Computed values

r²SCAN run on Pd3Si [I4/mcm] finished: mass density = 10.09 g/cm³, cohesive energy = 4.77 eV per atom, density of states at the Fermi energy = 0.158 per eV per atom; vs observed: Pd3Si (Fe3C type, Pnma): density = 10.12 g/cm³
PBEsol run on LuAu2 [I4/mmm] finished: ρ(300 K) for 8 nm × 8 nm wire = 22.9 μΩ cm
an independent-particle absorption spectrum (r²SCAN, shifted to HSE06's gap) run on Hg6(PF6)Te4F3 [I4/m] finished: 589 nm birefringence = 0.077, refractive index at a wavelength of 589 nm = 2.43, calculated optical absorption edge minus bandgap = 0.20 eV
r²SCAN run on BaCa3Zr4O12 [Im-3] finished: mass density = 5.01 g/cm³, cohesive energy = 6.83 eV per atom
r²SCAN run on CsLuS2 [P63/mmc] finished: volume = 28 A^3/atom
DD-r²SCANH with spin-orbit coupling run on Cd2GeSe4 [I-4] finished: E_g^dir − E_g (DD-r2SCANH) = 0.00 eV
HSE06 run on orthorhombic CaZrO3 [Pnma] finished: high-frequency dielectric constant = 4.00, wavenumber of the lowest optical phonon at the Γ point = 89 cm-1, max. Gamma-point phonon frequency (incl. LO/TO splitting) = 782 cm-1, average frequency ω_avg of the polar lattice vibrations = 133 cm-1
r²SCAN run on CaCo2B2 [I4/mmm] finished: 300 K resistivity of 8-nm-wide square nanowires calculated with the r²SCAN functional = 44.2 μΩ cm
HSE06 run on Ba2H3I [P-3m1] finished: calculated direct band gap = 3.55 eV
r²SCAN+rVV10 run on PdSeS [P212121] finished: mass density = 5.86 g/cm³, formation energy with respect to competing phases = 14 meV/atom, cohesive energy = 3.73 eV per atom
a calculation of effective masses (r²SCAN on HSE06's structure, without spin-orbit coupling) run on KCuO [Pnma] (remark: or more) finished: hole effective mass in the heaviest direction = 50 m_e
rev-vdW-DF2 run on cubic perovskite CsPbF3 finished: mass density = 5.77 g/cm³, formation energy with respect to competing phases = 9 meV/atom; vs observed: density = 6 g/cm³